Computed values

trigonal Cl6 Cs2 Sn1(10-10) surface (#164), 12.5 Å film by vdW-DF2 (remark: doubtful: it includes the strain energy of another functional's geometry) -> surface formation energy 0.18 J/m2
monoclinic Ga1 Pt2 Si1(0 0 1) surface (#11), 6.2 Å film by MS1 (remark: doubtful: it includes the strain energy of another functional's geometry) -> surface formation energy 1.35 J/m2
orthorhombic Nb1 Si6 Ti2(0 0 1) surface (#21), 6.6 Å film by BEEF-vdW (remark: doubtful: it includes the strain energy of another functional's geometry) -> surface formation energy 2.15 J/m2
tetragonal Hf2 Ir1 Mn1(1 1 0) surface (#123), 11.2 Å film by DFT-HSE06 (remark: doubtful: it includes the strain energy of another functional's geometry) -> surface formation energy 1.50 J/m2
hexagonal Al1 Te2 Y6(10-10) surface (#189), 7.1 Å film by DFT-HSE06 (remark: doubtful: it includes the strain energy of another functional's geometry) -> surface formation energy 0.68 J/m2
Mg4ZnIn5 (P4/mmm), (101) surface, 6.3 Å film by HISS (remark: doubtful: it includes the strain energy of another functional's geometry) -> surface formation energy 0.57 J/m2
monoclinic Hf1 Mo8 Nb2(0 0 1) surface (#12), 20.6 Å film by DFT-PBEsol -> surface formation energy 3.34 J/m2
Sr2Ca (I4/mmm), (110) surface, 14.5 Å film by BEEF-vdW (remark: doubtful: it includes the strain energy of another functional's geometry) -> surface formation energy 0.40 J/m2
Mg2Cd3SeTe4 (R3m), (11-20) surface, 4.5 Å film by DFT-HSE06 -> surface formation energy 0.23 J/m2
orthorhombic Pb1 Sn2 Te3(0 1 0) surface (#71), 9.5 Å film by SCAN (remark: doubtful: it includes the strain energy of another functional's geometry) -> surface formation energy 0.25 J/m2
rock-salt ScAs(0 0 1) surface, 8.1 Å film by SOGGA -> surface formation energy 0.85 J/m2
wurtzite LiBr (P63mc), (10-10) surface, 7.2 Å film by r2SCAN+rVV10 (remark: doubtful: it includes the strain energy of another functional's geometry) -> surface formation energy 0.26 J/m2
tetragonal Co1 Fe2 Ni1 Pt2(1 1 0) surface (#99), 3.7 Å film by PET-OMat-S (machine-learned potential) -> surface formation energy 2.13 J/m2
Nb3W2Mo4 (P-3m1), (10-10) surface, 15.5 Å film by DFT-HSE06 (remark: doubtful: it includes the strain energy of another functional's geometry) -> surface formation energy 3.40 J/m2
trigonal Co5 Pd1(10-10) surface (#164), 4.4 Å film by DFT-HSE06 (remark: doubtful: it includes the strain energy of another functional's geometry) -> surface formation energy 1.75 J/m2
hexagonal Ge1 Na1 Sb1(10-10) surface (#186), 3.5 Å film by DFT (LDA) (remark: doubtful: it includes the strain energy of another functional's geometry) -> surface formation energy 0.53 J/m2